Computed values

According to HISS, the As_Si-Zr_Si complex in α-quartz SiO2 (P3221) (total magnetization (μB): 1 for q = 0, 0 for q = -1) (remark: one charge is never the lowest (negative U); such barriers missed their lab check, and real ones can be far lower) has a classical capture barrier from the configuration-coordinate curves (electron capture at charge 0) of 0.70 eV, a Marcus capture barrier (electron capture at charge 0) of 0.74 eV and a Marcus capture barrier (hole capture at charge -1) of 0.56 eV.